Simulation summary

Compound & Space group & System & Theory & Remark & Result \\
\hline
Ba3CoN3(0001) & P63/m & - & RPBE & relaxed again to an a axis 6% longer than its try's & E_ad of H using RPBE -0.55 eV \\
AgIn2AsTe2 & I-4m2 & (001) surface & RPBE & relaxed again to a volume 9% larger than its try's & E_ad of H using RPBE 1.58 eV \\
MnCoB3(131) & Cmcm & - & RPBE & - & E_ad of H using RPBE -0.30 eV; energy of adsorption of OH (GGA-RPBE) -0.55 eV; H adsorption energy minus OH adsorption energy (RPBE) 0.25 eV \\